Computed values

Calculations on the Vac_Si–P_Si complex in 4H-SiC (space group P6_3mc, No. 186) (4H polytype, charge -2, C1 but nearly Cs symmetry, local vibrational mode: the 2nd highest of 3 found about its light atoms, mostly of atoms other than the defect's P, in a phonon gap) with r²SCAN (remark: its lab check passed, but had no case like this) yield a harmonic frequency ω of 720 cm⁻¹. With r2SCAN+rVV10, we obtain for an Al atom (in C4H10Al; bonded to 2 C, and to 2 O of the surface) of the adsorbed product of the step O-H* + AlEt3 → O-AlEt2* + C2H6 on hydroxylated hexagonal La2O3(0001), with 10.0 OH per nm² (coverage 0.83 per nm²) (remark: one of several forms of this termination; the surface is metastable, as it has a lower form; the product may have lower forms) a minimum bond distance r_min(Al–C) of 2.00 Å, a longest Al–C bond length of 2.01 Å, a shortest adsorbate–surface Al–O distance of 1.77 Å, an Al-O bond length to surface (max) of 1.82 Å and a vertical position with respect to the top non-H surface atom prior to adsorption of 0.9 Å. With harmonic transition-state theory on RPBE//rev-vdW-DF2, we obtain for CH3CH2I* → C2H5* + I* on Ru(0001) already carrying 2.9 × 10¹⁴ PF3/cm² (slab cell with a surface area of 1.02 nm²) (remark: any barrier to entering the layer is left out) a decadic logarithm of the reactive sticking coefficient at 300 °C in the absence of blocking by the layer of -7.6. With DFT-LDA, we obtain for a bilayer of WSSe (Se-W-S from the bottom) on WSSe (S-W-Se from the bottom) sliding from AbA BcB to AbA CaC stacking (under a vertical pressure of 4 GPa, sites lettered from the bottom, anions in capitals) (remark: not checked against measurements) a shear-type domain boundary energy (Frenkel-Kontorova) of 1.649 eV/nm, a tensile DW energy (FK model) of 2.588 eV/nm and a domain wall width w_tensile (FK model) of 3.98 nm. With PBEsol on HSE06 geometries, we obtain for the Vac_Al–Zr_Al complex in wurtzite AlN (charge -1, spin 1/2, about C1 symmetry, nucleus: Al with 4 N at 1.86 to 1.89 Å, 1.89 Å from the atom with the most spin) a Voronoi spin population of the atom of 0.004 electrons. With RPBE on rescaled rev-vdW-DF2 geometries, we obtain for Ir in place of one Si atom 4.2 Å below the Si-terminated TaSi2(10-12) surface (remark: the same calculation in rev-vdW-DF2 missed its lab check on pure metals) an Ir-for-Si substitution energy vs. solid iridium and silicon of 1.15 eV. With LAK on r2SCAN geometries, we obtain for an O atom (bonded to 1 In, 2 Ga and 1 Zn; 3.57 Å from the defect) at an O vacancy with one H 2.5 Å away (charge -1; as H on metal; the missing O was bonded to 2 In, 1 Ga and 1 Zn; the metals nearest to the vacant site are In at 1.8 Å, In at 1.9 Å, Ga at 2.3 Å, Zn at 2.5 Å and Zn at 3.7 Å) in amorphous indium gallium zinc oxide with an atomic ratio of In:Ga:Zn = 1:3:2 (remark: such values missed their lab check; a learned potential made the glass; metals trap two of the electrons, and in HSE06 such forms are almost never as stable as charge +1; the sign means little, as η is near 1) a ¹⁷O QCC (C_Q) of 2.09 MHz. Calculations on magnesium-doped tetragonal Hf0.5Zr0.5O2 (space group P42/nmc) with Mg on 6.25% of its cation sites and compensating vacancies on 3.12% of its O sites (-2% biaxial strain relative to the polar phase's (111) plane, lowest-energy orientation for this phase, one Hf15Zr15Mg2O62 SQS cell) with GGA-PBEsol (remark: the same calculation in r2SCAN+rVV10 missed its lab check; the tetragonal cell is distorted, and is tetragonal only on average) yield a tr(ε^S)/3 (static, relative) of 35.5, a static ε_zz at fixed strain, z along the film normal and the fourfold axis at about 55° to z of 28.6, a minimum principal static dielectric constant (clamped, constant strain) of 21.6, an intermediate principal static κ at fixed strain of 30.9 and a largest principal static dielectric constant at fixed strain of 54.1.